Simulation summary

* B2CN2 (R3m): r²SCAN theoretical band gap 4.52 eV